First-principles data

CH₃N(CH₂)CH₂(ads) → CH₃N(CH)CH₂(ads) + H(ads) on Al-terminated NiAl(100)
functional: optB88-vdW//rev-vdW-DF2
remark: the same calculation in rev-vdW-DF2 missed its lab check
activation barrier from the adsorbed reactant: 1.21 eV

Dy2O3 (Ia-3), Se on O's site, with the pure elements as reservoirs
functional: DFT-HSE06
remark: an unsure finite-size correction; the guest's 4f shell is frozen; not checked against measurements
formation energy with Fermi level at valence band top (charge +6): -2.32 eV

aqueous conversion of [Ge(C4H4O5)(OH)3]⁻ (trigonal bipyramidal, singlet, ligand bound by 1 alcohol O and 1 carboxyl O, protonated at carboxyl O) to [Ge(C4H3O5)(OH)2(H2O)]⁻ (octahedral, singlet, ligand bound by 1 alcohol O and 2 carboxyl O), balanced by liquid water; ligand, in any protonation state: L-malate
functional: ωB97M-V/SMD//B3LYP-D4 with no outer waters
remark: not checked against measurements
standard Gibbs energy change at 25 °C: 9.3 kJ/mol

amorphous InGaO_x (In/Ga = 1/5), In atom (bonded to 6 O; 3.97 Å from the defect) at interstitial H (charge -1; as H on metal; nearest metals Ga at 1.5 Å, Ga at 2.2 Å, Ga at 2.6 Å, Ga at 3.2 Å and Ga at 3.3 Å)
functional: DFT-r2SCAN
remark: not checked against measurements; a learned potential made the glass; usually not the lowest form at this charge; without the cell's charged background, about 0.2 eV higher per unit of positive charge; with the core hole its sign may differ
initial-state In 1s binding-energy shift (relative to its element's mean in the defect-free film): 0.26 eV
initial-state In 1s binding-energy shift (relative to the same atom without the defect): 0.10 eV

zinc-blende GeSi, Fe_{Si} defect, an ordered alloy, charge -1, spin 5/2, about Td symmetry, nucleus: Si with 4 Ge at 2.39 to 2.40 Å, 3.93 Å from the atom with the most spin, mean of 12 alike
functional: PBEsol on HSE06 geometries
remark: the ground state is unsure
net spin on the atom (in its Voronoi cell): 0.037 electrons

amorphous In-Ga-Zn-O (In:Ga:Zn = 10:1:1), O atom (bonded to 3 In; to 4 In without the defect; 3.25 Å from the defect) at an O vacancy holding one H (charge -1; as H on metal; the missing O was bonded to 3 In; nearest metals In at 1.8 Å, In at 2.2 Å, In at 2.2 Å, In at 2.9 Å and In at 3.6 Å)
functional: DFT-r2SCAN
remark: such values missed their lab check; a learned potential made the glass; it may ionize in a larger cell; metals trap two of the electrons, and in HSE06 such forms are almost never as stable as charge +1; the sign means little, as η is near 1
quadrupole coupling C_Q of ¹⁷O: -2.75 MHz
field-gradient asymmetry η: 0.91

amorphous InZnO_x (In/Zn = 1/1), O atom (bonded to 2 In and 1 Zn; 2.70 Å from the defect) at an O vacancy holding two H (charge 0; as two H on metals; the missing O was bonded to 2 In and 2 Zn; nearest metals Zn at 2.0 Å, In at 2.1 Å, Zn at 2.5 Å, In at 2.7 Å and In at 3.4 Å)
functional: LAK on r2SCAN geometries
remark: such values missed their lab check; a learned potential made the glass; the structure isn't a minimum in HSE06
quadrupole coupling C_Q of ¹⁷O: 3.60 MHz

polar orthorhombic (Pca21) ZrO₂ with Mg on 6.25% of the cation sites and compensating vacancies on 3.12% of the O sites, clamped to the polar phase's (111) plane at 0% biaxial strain, in its own lowest orientation, one quasi-random Zr30Mg2O62 cell
functional: DFT-r2SCAN
remark: not checked against measurements
calculated band gap (counting any defect levels): 4.2 eV

amorphous GaZnO_x (Ga/Zn = 1/1), O atom (neighbours Ga at 1.83 Å (which has 4 O), Ga at 1.87 Å (4 O), Zn at 2.07 Å (4 O)), defect-free, quenched sample 6, 1 eV broadening, energy scale calibrated to ZnO's measured peak
functional: LAK with a full core hole on r2SCAN geometries
remark: not checked against measurements; a learned potential made the glass
peak cross-section of the O K-edge absorption (the only peak): 1.41 Mb

a bilayer of HfSSe (S-Hf-Se from the bottom) on SnS2 midway between AbC AbC and AbC BcA stacking, sites lettered from the bottom, anions in capitals, strained to a common lattice
functional: optB86b-vdW
remark: not checked against measurements
electrostatic potential step (vacuum above minus below): 34.0 mV

anosovite-type N₅Ta₃, Pd_{Ta} defect, on the 4c site with 6 N neighbours at a mean 2.08 Å
functional: DFT-HSE06
distance from the Pd atom to its nearest neighbour, N (charge -3): 1.95 Å
displacement of the Pd atom from the lattice site (charge -3): 0.24 Å

α-Al2O3 (R-3c), Ge on Al's site next to a vacancy of O, net spin 0 μB at charge +3 and 1 μB at charge +2, in a metastable form at charge +2
functional: DFT-HSE06
remark: one charge is never the lowest (negative U); the pair isn't bound at some charges
mass-weighted displacement ΔQ between the charge states (+3/+2): 2.08 amu^½ Å
largest displacement of an atom between the charge states (+3/+2): 0.17 Å

hydroxylated rutile SnO2(110), with 4.7 terminal OH and 4.7 bridging OH per nm², reaction O-H* + InMe2(dmp) → O-InMe(dmp)* + CH4 (first ligand exchange; dmp = 3-dimethylaminopropyl), 1.29 nm² cell
functional: rev-vdW-DF2//r2SCAN+rVV10
remark: not checked against measurements; sensitive to the slab's thickness
adsorption energy before reaction (negative if bound): -0.51 eV

pristine Ru(0001) slab, band of the rock of CH3 bonded to C (mixed with the skeletal bend at N bonded to two C and Ru; the 5th highest in wavenumber of 5 such; one mode per cell) at the reacting site after the step SiH3(NiPr2) → SiH3* + NiPr2*, 1.0 nm² cell
functional: rev-vdW-DF2
remark: such values missed their lab check in r2SCAN+rVV10; the product may have lower forms
harmonic wavenumber: 435 cm-1

first transition state for Al–P bond cleavage in Al(OH)₂(H₂O)-PH₂ (AlP cluster model) by HBr in water, 3 further explicit waters, etchant at 1 mol/L, its parts already together, a path on which the metal first binds the new group; at this point: H transfer
functional: ωB97M-V/SMD//B3LYP-D4
Al-P Wiberg bond order (bond to the leaving group): 0.69
intrinsic atomic orbital charge on the central Al: 1.42 e
intrinsic atomic orbital charge on the leaving P: -0.12 e

dissociation of adsorbed HCOOH into adsorbed CHOH and O on CO-precovered Mo(110) (7.1 CO per nm²), 1.12 nm² cell
functional: RPBE//rev-vdW-DF2
remark: the barrier may be far too high, as the top wasn't joined to the reactant; no saddle, as the path falls straight to the products; the top lies below the separated reactants or products
energy of the proposed path's top above the adsorbed reactant: -0.01 eV
energy of the proposed path's top above the separately adsorbed products: 0.84 eV

gas-phase abstraction Mo((CH3)3CN)2(N(CH3)2)2 + OH → Mo(CH3C(CH2)(CH3)N)((CH3)3CN)(N(CH3)2)2 + H2O
functional: ωB97X-D3(BJ)
O-H distance (new bond in the second product): 0.96 Å
O-H Mayer bond order (new bond in the second product): 1.00
Hirshfeld charge on the O in the second product: -0.33 e

amorphous In-Ga-Zn-O (In:Ga:Zn = 1:3:6), In atom (bonded to 4 O; 3.60 Å from the defect) at an O vacancy with one H 3.6 Å away (charge -1; as H on metal; the missing O was bonded to 4 Zn; the metals nearest to the vacant site are Zn at 1.6 Å, In at 1.6 Å, Zn at 1.9 Å, Zn at 3.3 Å and Zn at 3.5 Å)
functional: HSE06 on r2SCAN geometries
remark: such values missed their lab check, which had only other elements; a learned potential made the glass; metals trap two of the electrons, and in HSE06 such forms are almost never as stable as charge +1; the sign means little, as η is near 1
quadrupole coupling C_Q of ¹¹⁵In: 266 MHz

cubic BN, Ni_{B} defect, charge 0, spin 3/2, about Td symmetry, nucleus: B with 4 N at 1.56 to 1.57 Å, 4.44 Å from the atom with the most spin, mean of 12 alike
functional: DFT-HSE06
quadrupole coupling eQVzz/h of ¹¹B: -0.08 MHz
net spin on the atom (in its Voronoi cell): -0.001 electrons

amorphous GeSe network, one Ar atom
functional: r2SCAN on r2SCAN+rVV10 geometries
remark: not checked against measurements; a learned potential made the glass; in some cells the top is approximate, as no saddle converged, or what the saddle joins is unconfirmed, or the barrier is only a lower bound for its path, or a lower path may be missing
barrier to permeation (highest point of the easiest path through the glass, relative to the free gas, median over 5 cells): 1.77 eV
barrier to diffusion (highest point of the easiest path through the glass, relative to the lowest site, median over 5 cells): 1.53 eV

NV₂ (P3̄1m), one B atom captured by the N monovacancy, the lowest of the inequivalent N sites, B next to 6 V
functional: RPBE on rescaled r2SCAN geometries
remark: not checked against measurements; the lowest interstitial has a host atom off its site, which may take a high barrier to reach; in the undisturbed crystal it would dissolve less, bind to vacancies more strongly and perhaps move faster
binding energy of interstitial B to the vacancy (positive if they attract, without zero-point energy): 1.85 eV
binding energy of interstitial B to the vacancy (positive if they attract, with zero-point energy from r2SCAN): 1.85 eV

Mo3Al (Pm-3n), Bi on Al's site, rich limits set by the pure elements or spontaneous vacancies, ignoring other compounds
functional: DFT-r2SCAN
remark: not checked against measurements
solution energy (Mo-rich, Bi from bulk Bi): 1.96 eV
solution energy (Al-rich, Bi from bulk Bi): 2.99 eV

amorphous In-Ga-Zn-O (In:Ga:Zn = 2:3:1), O atom (bonded to 4 Ga; 2.63 Å from the defect) at an O vacancy (charge 0; the missing O was bonded to 1 In, 2 Ga and 1 Zn; nearest metals In at 1.6 Å, Ga at 1.7 Å, Ga at 2.3 Å, Zn at 2.8 Å and Ga at 3.4 Å)
functional: DFT-r2SCAN
remark: not checked against measurements; a learned potential made the glass; with the core hole its sign may differ
initial-state O 1s binding-energy shift (relative to its element's mean in the defect-free film): 0.26 eV
initial-state O 1s binding-energy shift (relative to the same atom without the defect): 0.10 eV

amorphous Al2O3 between Mo(110) electrodes with 6.2 more O per nm², Mo atom (bonded to 1 O at 2.07 Å and 8 Mo at 2.58 to 3.23 Å; 2.5 Å from the defect's centre; in the electrode's outer plane) at an O vacancy (1.2 Å outside the electrode's outer plane) in a stack
functional: PBEsol ΔSCF on r2SCAN geometries
remark: atoms' shifts narrowly missed their lab check; one small model of the interface; the stack has a lower, rebuilt form
core-level Mo 3d5/2 binding energy (from the Fermi level, calibrated to one measured line): 228.08 eV
core-level Mo 3d binding-energy shift (relative to the mean line inside the electrode without the defect): -0.05 eV
initial-state part of the Mo 3d shift (relative to the mean line inside the electrode without the defect): 0.00 eV
final-state (screening) part of the Mo 3d shift (relative to the mean line inside the electrode without the defect): -0.05 eV

SnS-type Janus monolayer PbSnS₂ having Sn–S atoms on the top face and Pb–S atoms on the bottom face, relaxed from a polar start
functional: DFT-r2SCAN
remark: not checked against measurements
effective charge of a metal atom over its polar displacement: 4.3 e

bare Ge(100), with buckled dimers (p(2×2)), reaction InMe2* → InMe* + Me* (further dissociation; following InMe3 → InMe2* + Me*; the grafted In is bonded to two Ge of the surface), 1.28 nm² cell
functional: r2SCAN+rVV10
zero-point correction to the activation barrier: -0.02 eV
zero-point correction to the reaction energy: 0.02 eV

the reaction 1/3 [CuI]3(g) + 1/4 SiH4(g) → Cu(s) + 1/4 SiI4(g) + 1/2 H2(g)
functional: RPBE//rev-vdW-DF2
remark: this method missed its lab check, putting depositions too far uphill
electronic reaction energy: -0.22 eV
reaction free energy with each gas at 1 bar (200 °C): -0.21 eV
reaction free energy with each gas at 1 bar (300 °C): -0.21 eV
reaction free energy with each gas at 1 bar (400 °C): -0.21 eV

Nb substituting for one Ni atom at a depth of 5.0 Å in Ni/Si-terminated NiSi(010), axes b < a < c
functional: RPBE on rescaled rev-vdW-DF2 geometries
remark: the same calculation in rev-vdW-DF2 missed its lab check on pure metals
substitution energy (Nb taken from solid Nb, Ni returned to ferromagnetic solid Ni): 1.82 eV

wurtzite GaN (P63mc), Al on Ga's site next to Mn on Ga's site, charge -1, spin 5/2, about C1 symmetry, nucleus: Mn with 4 N at 2.07 to 2.08 Å, part of the defect and with the most spin
functional: DD-PBE0 on HSE06 geometries
remark: not checked against measurements
quadrupole coupling eQVzz/h of ⁵⁵Mn: 2.29 MHz

cubic O₃Y₂ (Ia3̄), Ge_{Y}-Si_{Y}, charge +1, spin 1/2, on the Y site with 6 O at a mean 2.28 Å and the Y site with 6 O at a mean 2.28 Å, about C1 symmetry, nucleus: Ge with 3 O at 1.82 to 1.89 Å, part of the defect and with the most spin
functional: DFT-HSE06
remark: this charge is never the stable one; the sign means little, as η is near 1
quadrupole coupling eQVzz/h of ⁷³Ge: 21.3 MHz
field-gradient asymmetry η: 0.90

tetragonal O₃PbTi (P4mm), Ir_{Pb} defect
functional: DFT-HSE06
distance from the Ir atom to its nearest neighbour, O (charge +3): 1.90 Å
displacement of the Ir atom from the lattice site (charge +3): 0.60 Å
distance from the Ir atom to its nearest neighbour, O (charge +2): 1.88 Å
displacement of the Ir atom from the lattice site (charge +2): 1.23 Å
distance from the Ir atom to its nearest neighbour, O (charge +1): 1.95 Å
displacement of the Ir atom from the lattice site (charge +1): 1.21 Å

amorphous InZnO_x (In/Zn = 5/1), O atom (bonded to 3 In at 2.10 to 2.23 Å), defect-free, quenched sample 5
functional: DFT-r2SCAN
remark: such values missed their lab check; a learned potential made the glass
quadrupole coupling C_Q of ¹⁷O: 5.10 MHz
field-gradient asymmetry η: 0.64